DFT results

Q: What does r²SCAN on HSE06 geometries give for Al on Si's site next to a vacancy of C in 3C-SiC (F-43m) (3C polytype, charge 0, spin 1/2, about Cs symmetry, nucleus: C with 4 Si at 1.87 to 1.89 Å, 1.87 Å from the atom with the most spin, mean of 2 alike)?
A: The net spin within the atom's Voronoi cell is 0.041 electrons.